PW6B95-D3(BJ)//ωB97X-D3(BJ) predicts that the addition channel of the gas-phase WOF4 + HBr reaction leading to W(OH)BrF4 (remark: not checked against measurements) has an enthalpy change from reactants to products at 298 K of -2.0 kJ mol⁻¹.

r²SCAN on HSE06 geometries predicts that Bi_{Hf} in monoclinic HfO2 (charge 0, spin 1/2, about C1 symmetry, nucleus: O with 3 Hf at 2.15 to 2.22 Å, 1 Bi at 2.26 Å and 1 O at 2.47 Å, 2.26 Å from the atom with the most spin) (remark: this charge is never the stable one; in a test radical the isotropic part was over 25% off the all-electron value) has an isotropic part of the ¹⁷O hyperfine tensor of -59.6 MHz and an anisotropic ¹⁷O hyperfine coupling constant b (A∥ = a + 2b) of -21.8 MHz.

PW6B95-D3(BJ)//ωB97X-D3(BJ) (ωB97X-V for some structures) predicts that the metathesis reaction MoF6 + Ga(CH3)3 → Mo(CH3)F5 + Ga(CH3)2F in the gas phase (remark: not checked against measurements) has an activation enthalpy at 298 K relative to the separated reactants on the singlet surface of 21.2 kJ mol⁻¹.

r²SCAN gives a Ga atom (bonded to 4 O; 3.86 Å from the defect) at interstitial H (charge -1; as a hydroxyl; nearest metals Ga at 2.2 Å, Ga at 2.3 Å, In at 2.7 Å, Ga at 3.3 Å and Ga at 3.6 Å) in In-Ga-O in the amorphous phase (In:Ga at. ratio 1:5) (remark: such values missed their lab check; a learned potential made the glass; the structure isn't a minimum in HSE06; it may ionize in a larger cell; metals trap two of the electrons, and in HSE06 such forms are almost never as stable as charge +1) a C_Q(⁷¹Ga) of 14.2 MHz and an asymmetry parameter η of the electric field gradient tensor of 0.40.

RPBE on rescaled r²SCAN geometries gives the bound B–vacancy pair, with the vacancy on the C site, in tetragonal Ti2CN (I41/amd, tetragonal) (B next to 6 Ti, including the vacancy's formation, B taken from α-rhombohedral B, removed C referred to the pure element) (remark: not checked against measurements) a solution energy E_sol excluding zero-point energy of 0.88 eV.

HSE06 on r²SCAN+rVV10 geometries gives HfO2 + 6.25 at.% Y + 6.25 at.% P (cation basis), orthorhombic Pbca, antipolar (stress-free, one quasi-random Hf28Y2P2O64 cell) (remark: not checked against measurements) a total energy relative to the ferroelectric orthorhombic phase (Pca21) of 18.1 meV per formula unit.

LDA predicts that HfO2 (polar orthorhombic, No. 29) doped with Ca and Ta on 6.25% and 12.5% of the cation sites respectively (stress-free, one quasi-random Hf26Ta4Ca2O64 cell, uniform polarization reversal through the tetragonal structure) (remark: the same calculation in r2SCAN+rVV10 missed its lab check; real films switch at far lower fields) has an intrinsic switching field from the maximum slope of the energy path, forward of 13.4 MV/cm and a theoretical intrinsic coercivity from the steepest slope of the polarization-reversal path, backward of 17.2 MV/cm.

r²SCAN with HSE06 band edges gives Ru_{i} in orthorhombic Si2CN4 (Aea2, orthorhombic) (with the pure elements as reservoirs) (remark: a lower state may be missing; not checked against measurements) a defect formation energy at mid-gap of 3.63 eV and a favoured charge state with the Fermi energy at the middle of the band gap of 0.00 e.

HSE predicts that the Pt_{Si}–In_{Si} center in c-Si (charge 0, spin 1/2, about Cs symmetry, nucleus: Si with 1 Pt at 2.34 Å and 3 Si at 2.34 to 2.35 Å, with the most spin) (remark: the isotropic part lacks core polarization) has a smallest-magnitude principal value of the ²⁹Si hyperfine tensor of -44.4 MHz, a ²⁹Si principal hyperfine coupling constant (intermediate in magnitude) of -45.0 MHz and a ²⁹Si A-tensor eigenvalue of greatest magnitude of -123 MHz.

DD-PBE0 on HSE06 geometries gives vanadium (V, which isn't a vacancy) on Si's site next to interstitial F in 4H-SiC (P63mc) (4H polytype, charge +1, spin 1/2, on the quasi-cubic site of Si, about C1 symmetry, nucleus: C with 3 Si at 1.85 to 1.87 Å and 1 V at 1.96 Å, 1.96 Å from the atom with the most spin) a carbon-13 contact hyperfine coupling of -11.7 MHz, a ¹³C anisotropic hyperfine parameter b (A∥ = a + 2b) of 2.00 MHz and a spin density integrated over the atom's Voronoi cell of -0.005 electrons.

HSE06 at r²SCAN's lattice predicts that the O_{i}–Al_{Ga} center in monoclinic ZnGaInO4 (P2/m, monoclinic) (Ga and Zn ordered in rows, charge -2, C1 symmetry, local vibrational mode: the highest of 3 found about its light atoms) (remark: its lab check passed, but had no case like this; the structure may be metastable in r2SCAN) has a harm. freq. of 826 cm^-1.

detailed balance with unit sticking on optB88-vdW//rev-vdW-DF2 gives AlCpI2 adsorbed on Al/Cu-terminated θ-CuAl2(101) (remark: the same calculation in rev-vdW-DF2 missed its lab check on binding energies) a log10 k_des (s⁻¹) at 200 °C of -3.7, a log10 k_des (s⁻¹) at 300 °C of -0.1 and a log10 k_des (s⁻¹) at 400 °C of 2.4.

PBE0-D3(BJ)/SMD//B3LYP-D4 predicts that the breaking of the Zr-O bond in a cluster model of ZrO2, Zr(OH)F2-OZr(OH)3, on reaction with H3PO4 in the aqueous phase (3 further explicit waters, etchant at 1 mol/L, a path on which the metal first binds the new group) (remark: this method missed its lab check; the metal has fewer neighbors than in many solids, so may react far more easily than its film; the metal may hold too few waters; ωB97M-V's barriers on metals are below measured ones; forms with a further bridge, which can be much lower, were left out) has a ΔG‡(25 °C, largest rise from reactants or any earlier minimum) of 52.6 kJ mol⁻¹ and a log10 of the pseudo-first-order Eyring rate constant per bond in s⁻¹ at 25 °C and 1 mol/L etchant of 3.6.

ωB97M-V//ωB97X-D3(BJ) predicts that the gas-phase dissociation YCp2(SiH3)⁺ (rearranged) → YCp2 + SiH3⁺ (remark: not checked against measurements) has a D(0 K) of 3.88 eV.

RPBE-D3//r²SCAN+rVV10 gives SiH3(NMe2) adsorbed on bare β-Si3N4(10-10) (coverage 0.76 per nm², intact) (remark: not checked against measurements; at best metastable, as a reacted form is lower in r2SCAN+rVV10) an Ead (negative values indicate attraction to the surface) of -2.47 eV.

TASK predicts that the N_O substitutional defect near the Al2O3/GaN(0001) interface (4.6 Å into the amorphous Al2O3 from interface 2, the N face, (000-1), of GaN against Al2O3, at a site bonded to 3 Al) (remark: one site in one model; the same calculation in HSE06 missed its lab check) has an effective U for charge state 0 of 0.45 eV.

ωB97M-V//ωB97X-D3(BJ) predicts that the gas-phase ion-pair formation e⁻ + W(CO)4(NCMe) → W(CO)3(NCMe)⁻ (rearranged) + CO⁺ + e⁻ (NCMe: acetonitrile) (remark: not checked against measurements) has a thermochemical onset at 0 K of 13.97 eV.

PBE0-D3(BJ)/SMD//B3LYP-D4 predicts that the aqueous cleavage of the Si-N bond of Si(NHSiH3)(NH2)2-NH2 (a cluster model of silicon nitride) by H3PO4 with H3O⁺ (3 further explicit waters, etchant at 1 mol/L, its parts already together, associative path) (remark: this method missed its lab check) has a ΔG of the reactant complex vs. separated reactants (25 °C) of -48.5 kJ mol⁻¹, an activation free energy from the separated reactants to the first transition state (Si–O bond formation) at 25 °C of -27.4 kJ mol⁻¹, a Gibbs energy change from the separated reactants to the first intermediate (adduct) at 25 °C of -99.4 kJ mol⁻¹, a relative free energy at 25 °C of the adduct formed as the second intermediate, with the sum of the isolated reactants set to zero of -100.2 kJ mol⁻¹, a ΔG of TS2 vs. separated reactants (Si–N cleavage, 25 °C) of -64.7 kJ mol⁻¹ and a Gibbs free energy of the product complex relative to the separated reactants at 25 °C of -161.8 kJ mol⁻¹.

RPBE-D3//r²SCAN+rVV10 predicts that Sn(NMe2)4 adsorbed on hydroxylated bixbyite In2O3(111), with 3.4 bridging OH per nm² (coverage 0.56 per nm², intact) (remark: not checked against measurements; a bond of the surface opens) has an Ead (negative values indicate attraction to the surface) of -1.50 eV.

HSE predicts that Sn on Ga's site with added H near the interface of amorphous Al2O3 on β-Ga2O3(-201) (2.3 Å into the β-Ga2O3 from interface 1) (remark: one site in one model; its depth differs with its charge) has a net magnetic moment (spin only) in charge state +2 of 0.00 μ_B.

r²SCAN predicts that an O atom (bonded to 3 In at 2.11 to 2.20 Å) in In-Zn-O in the amorphous phase (In:Zn at. ratio 2:1) (defect-free, quenched sample 4) (remark: such values missed their lab check; a learned potential made the glass) has a ¹⁷O quadrupolar coupling constant C_Q of -1.73 MHz and an asymmetry parameter η of the electric field gradient tensor of 0.70.

transition-state theory on r²SCAN+rVV10 with RPBE's prefactor gives an isolated Hf adatom at the A-type step (square microfacet) of Ni(111) (remark: this method missed its lab check on barriers) an edge-diffusion jump rate per path along the base of the step at 25 °C of 7.3e+08 s⁻¹, an edge-diffusion jump rate per path along the base of the step at 100 °C of 3.6e+09 s⁻¹, an edge-diffusion jump rate per path along the base of the step at 250 °C of 2.1e+10 s⁻¹ and an edge-diffusion jump rate per path along the base of the step at 400 °C of 5.8e+10 s⁻¹.

r²SCAN molecular dynamics gives one impact of a neutral 25 eV Kr atom on bare α-quartz SiO2(0001) with surface bonds closed into ≡Si–O–Si≡ bridges (incident along the normal, aimed at a point 0.1 Å from the highest Si atom, on a line that passes 1.57 Å from O at the top and 1.51 Å from O 0.1 Å below the top, slab at 0 K, depths below the host's highest atom, negative above it) (remark: one trajectory, not a mean) a kinetic energy of the substrate at t = 1.3 fs of 0.00 eV, a kinetic energy of the substrate at t = 9.8 fs of 0.00 eV, a kinetic energy of the substrate at t = 18.4 fs of 0.04 eV, a kinetic energy of the substrate at t = 29.1 fs of 1.43 eV, a kinetic energy of the substrate at t = 35 fs of 5.10 eV and a kinetic energy of the substrate at t = 64.9 fs of 11.91 eV.

HISS predicts that a Si dangling bond (backed by two Si and one Ge) with added OH near the interface of HfO2/SiO2 on Si0.5Ge0.5(001) strained to Si (0.6 Å into the Si0.5Ge0.5 from interface 1, the upper (001) face of Si0.5Ge0.5 against SiO2) (remark: one site in one model; the site was built around H, so may be tight; a lower structure may be missing; its depth differs with its charge; not checked against measurements) has a passivation energy with atoms taken from or released to O2 and H2 molecules, EF at mid-gap of Si0.5Ge0.5 (negative exothermic) of -4.50 eV and a passivation energy E_pass (H2O in, 1/2 H2 out, negative = exothermic) at midgap Fermi level of Si0.5Ge0.5 of -1.74 eV.

HSE06 ΔSCF on r²SCAN+rVV10 geometries predicts that a Si atom (bonded to 2 H and 2 I, and to N of the surface) of intact adsorbed SiH2I2 on bare (10-10) face of AlN (coverage 1.08 per nm²) (remark: not checked against measurements; at best metastable, as a reacted form is lower) has a Si 2p3/2 binding energy shift with respect to Si bound to 2 H and 2 I atoms in gaseous SiH2I2 of -1.15 eV.

r²SCAN+rVV10//rev-vdW-DF2 gives Ir(CH2CHCH2)(CH2CCH2) on IrSi(011) (axes b < a < c), Si termination, precovered with 15.3 Si per nm² (1.57 nm² cell) (remark: the same calculation in rev-vdW-DF2 missed its lab check on clean surfaces; the surface itself rearranges; the layer is metastable) a formation energy w.r.t. Ir(s) + CH4(g) + H2(g) of 4.58 eV.

r²SCAN on r²SCAN+rVV10 geometries predicts that an unsupported (001) nanosheet comprising 6 cationic layers of m-HfO2 (P21/c) (2×1 cell, bare, doped with 2 Sm for Hf and 1 O vacancy per 53 Å² cell, dopants in the outermost cation layer) (remark: not checked against measurements; includes a lasting rearrangement of the host) has a samarium dissolution energy (bixbyite Sm2O3 in, monoclinic HfO2 out) of -0.438 eV per Sm and a Δ(E_vac,near − E_vac,far) on doping (faces near to and far from the dopants) of -1.39 eV.

harmonic transition-state theory on r²SCAN+rVV10//rev-vdW-DF2 predicts that the reaction HCOOH* → COOH* + H* on Ru(0001) precovered with 2.9 tmm per nm² (1.02 nm² cell, tmm: trimethylenemethane) (remark: the same calculation in rev-vdW-DF2 missed its lab check on clean surfaces' barriers; the barrier may be far too high, as the top wasn't joined to the reactant; any barrier to entering the layer is left out; no saddle, as the path falls straight to the products) has a log₁₀ of the reaction probability per gas-surface collision at 300 °C, without blocking by the layer of -1.8.

r²SCAN on r²SCAN+rVV10 geometries predicts that a surface Co atom (bonded to 9 Co, and to 2 C and Co of the adsorbate; 0.2 Å above the adsorbate-free surface's top heavy atom; one of 2 alike) beside intact adsorbed CoCp2 on clean (0001) surface of cobalt (coverage 1.19 per nm²) (remark: partly dissociated, with a bond stretched by over 18%; at best metastable, as a reacted form is lower) has an atoms-in-molecules (AIM) charge on Co in the ground state of 0.13 e, a Bader charge of Co with the core hole (hole charge included) of 0.02 e, a ground-state spin moment on the cobalt atom of 1.77 μ_B and a site-resolved Co spin moment after core-hole creation of 0.47 μ_B.

r²SCAN + T-matrix and Boltzmann transport predicts that interstitial N in zinc-blende InP (F-43m) (neutral, 1 unpaired electron, 1e20 defects/cm³) (remark: this method missed its lab check; leaves out scattering by the defect's spin or reorientation; rough, as an atom is too loosely held to be harmonic) has a phonon thermal conductivity at 300 K including only the defect's force-constant perturbation and not its mass of 24.7 W/mK.

GGA-PBEsol gives Cl at a vacancy of Al near Al on Hf's site in orthorhombic AlHf (Cmcm, orthorhombic) (remark: not checked against measurements) a formation energy relative to that of off-center Cl on Hf's site of -0.57 eV.

rev-vdW-DF2 gives the reaction ZrF* + H* → Zr* + HF* on Si-terminated ZrSi2(021) (axes c < a < b) (remark: this method puts whole depositions too far uphill) a reaction energy for separately adsorbed reactants and products of 2.48 eV.